Calculated properties

crystal, symmetry, system, method, remark, energy of substitution [eV]
tungstenite (WS2), #194, "manganese atom occupying a tungsten lattice site, 1 out of 8", r2SCAN+rVV10, -, 1.98
ordered Sn0.1875Si0.3125Ge0.5, #156, "boron atom occupying a silicon lattice site (site 1 of 5), 1 out of 15", DFT (PBEsol), -, 1.10
Si6C5Ge, #6, "nitrogen atom occupying a carbon lattice site (site 3 of 5), 1 out of 10", PET-MAD-S 1.6 (machine-learned potential), -, -0.05
SrScSb, I4/mmm, "Ti substituting for Sc, 1 in 10", r2SCAN meta-GGA, "doubtful: the cells may be in different spin or electronic states, so their differences needn't come from the stated change", -0.50
CoRu3Y2Si4, #115, "iron atom occupying a cobalt lattice site, 1 out of 4", AM05, doubtful: it includes the strain energy of another functional's geometry, 0.34
Ni2CoSb, #123, "silicon atom occupying an antimony lattice site, 1 out of 8", PET-MAD-S 1.6 (machine-learned potential), -, -1.21
BiCaO2I, #63, "nitrogen atom occupying an oxygen lattice site, 1 out of 12", SevenNet-0 (machine-learned potential), -, 4.42
ordered LaAs0.5Sb0.5, #166, "phosphorus atom occupying an arsenic lattice site, 1 out of 7", MACE-MPA-0 (machine-learned potential), -, 0.02
ordered GaTe0.125Se0.625S0.25, #6, "lead atom occupying a gallium lattice site (site 1 of 8), 1 out of 32", MACE-MPA-0+D3(BJ) (machine-learned potential), -, 1.27
TiS3, P21/m, "Au substituting for Ti, 1 in 8", HSE06 hybrid DFT, doubtful: it includes the strain energy of another functional's geometry, 6.33
SiC, #156, "sulfur atom occupying a carbon lattice site (site 2 of 5), 1 out of 20", r2SCAN+D3(BJ)-ATM, "doubtful: the cell, or its vacuum, may be too small for this result", 2.56
ordered Ga0.5Al0.5P0.5Sb0.5, #115, "silicon atom occupying a phosphorus lattice site (next to 4 Al), 1 out of 8", DFT (PBEsol), -, 1.70